Q: What does r²SCAN give for Y3Mo2N6 [I4/mmm]?
A: The mean interband ε2 from 800 to 2500 nm is 16.

Q: What does r²SCAN give for Ho3Pd4Ge4 [Immm]?
A: The mean interband ε2 from 800 to 2500 nm is 22.

Q: What does r²SCAN give for monoclinic TiV₅C₃ [C2/m]?
A: The mean interband ε2 from 800 to 2500 nm is 35.

Task: estimate the r²SCAN result for tetragonal LaPt₃Si [I4mm].
Answer: mean interband ε2 from 800 to 2500 nm 37

Q: What does r²SCAN give for Ti2NbZn [P4/mmm]?
A: The mean interband ε2 from 800 to 2500 nm is 41.

Q: What does r²SCAN give for hexagonal Zr₃Ir₂AuAl₃ [P-62m]?
A: The mean interband ε2 from 800 to 2500 nm is 25.

Q: What does r²SCAN give for orthorhombic YFe₂C₂ [Fddd]?
A: The mean interband ε2 from 800 to 2500 nm is 25.

Task: estimate the r²SCAN result for Hf2NiPdCu2Ga2 [P-4m2].
Answer: mean interband ε2 from 800 to 2500 nm 27

Q: What does r²SCAN give for orthorhombic YAlB₄ [Cmmm]?
A: The mean interband ε2 from 800 to 2500 nm is 28.

Task: estimate the r²SCAN result for orthorhombic ZrCoGe₃ [Cmmm].
Answer: mean interband ε2 from 800 to 2500 nm 24

Task: estimate the r2SCAN+rVV10 result for GaGeTe3 [Cmc21].
Answer: mean interband ε2 from 800 to 2500 nm 10

Q: What does r²SCAN give for monoclinic Ca₃Pd₇As₄ [C2/m]?
A: The mean interband ε2 from 800 to 2500 nm is 31.

Q: What does r²SCAN give for orthorhombic BiRh₂O₅ [Pnma]?
A: The mean interband ε2 from 800 to 2500 nm is 8.8.

Q: What does r²SCAN give for hexagonal ScCu₂Ga [P6₃/mmc]?
A: The mean interband ε2 from 800 to 2500 nm is 31.

Q: What does r²SCAN give for EuOsRhSi2 [I-4m2]?
A: The mean interband ε2 from 800 to 2500 nm is 24.

Task: estimate the r²SCAN result for orthorhombic Ta₃IrN [Cmcm].
Answer: mean interband ε2 from 800 to 2500 nm 45

Task: estimate the r²SCAN result for orthorhombic CaAg₃Sb₂ [Immm].
Answer: mean interband ε2 from 800 to 2500 nm 13

Task: estimate the r²SCAN result for orthorhombic La₂Rh₂Ag [Immm].
Answer: mean interband ε2 from 800 to 2500 nm 26

Task: estimate the r²SCAN result for orthorhombic Sc₈Ru₂Pt [Imm2].
Answer: mean interband ε2 from 800 to 2500 nm 24

Q: What does r²SCAN give for SrAg2As2 [P4/nmm]?
A: The mean interband ε2 from 800 to 2500 nm is 16.

Task: estimate the r²SCAN result for tetragonal La₂YSnO [P4/mmm].
Answer: mean interband ε2 from 800 to 2500 nm 29

Q: What does r²SCAN give for monoclinic Sr₂Pd₆As [C2/m]?
A: The mean interband ε2 from 800 to 2500 nm is 30.

Q: What does r2SCAN+rVV10 give for orthorhombic CuS₂F [C222₁]?
A: The mean interband ε2 from 800 to 2500 nm is 17.

Q: What does r²SCAN give for hexagonal SrPdPt₃B [P6/mmm]?
A: The mean interband ε2 from 800 to 2500 nm is 41.

Q: What does r²SCAN give for tetragonal AuZnAl₄ [P4/mmm]?
A: The mean interband ε2 from 800 to 2500 nm is 24.

Task: estimate the r²SCAN result for tetragonal TiPdPt₆ [P4/mmm].
Answer: mean interband ε2 from 800 to 2500 nm 56

Task: estimate the r2SCAN+rVV10 result for SrScBi2 [R-3m].
Answer: mean interband ε2 from 800 to 2500 nm 14

Task: estimate the r²SCAN result for orthorhombic LaPdPt [Cmcm].
Answer: mean interband ε2 from 800 to 2500 nm 27

Task: estimate the r²SCAN result for orthorhombic Ta₂VRh [Ama2].
Answer: mean interband ε2 from 800 to 2500 nm 62

Q: What does r²SCAN give for tetragonal Au₂In₃Al [P-4m2]?
A: The mean interband ε2 from 800 to 2500 nm is 22.

Q: What does r²SCAN give for hexagonal Ti₅BBi₃ [P6₃/mcm]?
A: The mean interband ε2 from 800 to 2500 nm is 37.

Task: estimate the r2SCAN+U result for rhombohedral Na₄ZnCr₃O₈ [R-3m].
Answer: mean interband ε2 from 800 to 2500 nm 0.85